DFT (r2SCAN) gives L21 Fe₂VAl a volume of 11.3 Å³ per atom. r2SCAN+U gives Na₂NiAlF₇ weberite a volume of 11.7 Å³ per atom. DFT (r2SCAN) gives CuBe2F6 [C2/c] a volume of 18.2 Å³ per atom. r2SCAN+U predicts that CrSbF₈ [No. 12] has a volume of 15.4 Å³ per atom. DFT (r2SCAN) predicts that RbGdPt₆Be₂ [No. 191] has a volume of 21.0 Å³ per atom. r2SCAN+rVV10 gives CdMnO₃ [No. 148] a volume of 11.1 Å³ per atom. DFT (r2SCAN) gives ScHf₉Ir₃Si [No. 194] a volume of 19.6 Å³ per atom. DFT (r2SCAN) predicts that TiNbPd [No. 62] has a volume of 16.6 Å³ per atom. DFT (PBE) gives GaZr₅O₈ [No. 115] a volume of 12.7 Å³ per atom. DFT (r2SCAN) gives BiCd2O2(AsO4) [Cmc21] a volume of 14.2 Å³ per atom. DFT (r2SCAN) predicts that Na₂CdSnTe₄ [No. 82] has a volume of 38.4 Å³ per atom. r2SCAN+rVV10 predicts that CuAuS [No. 63] has a volume of 18.1 Å³ per atom. DFT (PBE) predicts that Rb₂AgVO₄ [No. 70] has a volume of 21.7 Å³ per atom. DFT (r2SCAN) gives Th2O2NH [P-4m2] a volume of 14.8 Å³ per atom. DFT (r2SCAN) predicts that Be3BC [Cmcm] (no spin) has a volume of 7.2 Å³ per atom. DFT (r2SCAN) gives KPt2Al3 [P-3m1] a volume of 21.2 Å³ per atom.